First-principles data

Calculations on the (301) surface of Co8Ir (I4/mmm) with DFT-r2SCAN yield a work function of 5.11 eV. Calculations on tetragonal Sn3Ge(112) surface (P-4m2) with r2SCAN+rVV10 yield a work function of 4.54 eV. With DFT-r2SCAN, we obtain for cubic V3Al2C(100) surface (P4132) a work function of 4.11 eV. With DFT-r2SCAN, we obtain for the (111) surface of Sc2Pt3Si2 (Pbam) a work function of 3.78 eV. With DFT-r2SCAN, we obtain for cubic Zr6ZnGa(210) surface (Pm-3) a work function of 3.71 eV. With DFT-r2SCAN, we obtain for A15 W3Si(221) surface a work function of 4.31 eV. Calculations on rhombohedral Co3Ga2Ge2(01-18) surface (R-3m) (no spin) with r2SCAN+rVV10 yield a work function of 4.82 eV. Calculations on monoclinic NbWO5(10-2) surface (C2/c) with DFT-r2SCAN yield a work function of 5.17 eV.